an O vacancy with added 2 H near the interface of SiO2 on Si(001) (model 3) (distance from interface 1 into the amorphous SiO2: 0.4 Å) was studied in DFT-HSE06 (remark: one site in one model; shallow levels aren't counted), where its defect charge stable across the Si bandgap equals 0.00 e.